Computed values

Task: estimate the SCAN+rVV10 result for Ba₂CuInO₃S [P4/nmm] (strained +4.5% in shear between [110] and [001]).
Answer: shear stress τ 2.064 GPa

Task: estimate the PBEsol result for high-pressure O₃U (strained +5.4% in shear between [100] and [010]) (remark: doubtful: two programs disagree under PBEsol).
Answer: shear stress τ 5.667 GPa

Task: estimate the rVV10 result for C₂H₄S₂ [Pna2₁] (strained +0.75% in shear between [010] and [100]).
Answer: shear stress τ 0.020 GPa

Task: estimate the r²SCAN result for Fe [Fm3̄m] (strained +3.6% in shear between [001] and [110]) (remark: doubtful).
Answer: shear stress τ -0.029 GPa